| crystal | symmetry | method | average distance from the Tl site to its 4 nearest neighbors [Å] |
|---|---|---|---|
| In₂GaTlSb₄ | No. 6 | DFT (PBEsol) | 2.856 |